First-principles data

Task: estimate the PBE result for barium zirconium sulfide (BaZrS$_{3}$) (space group P6$_{3}$/mmc, #194).
Answer: volume 26.0 Å^3/atom